Compound  Space group  System  Method  Mean in-plane stress σ∥ (positive = tensile) [GPa]
AuSn2Sb2  Aea2  +1% biaxial strain in the (001) plane  DFT-PBEsol  0.742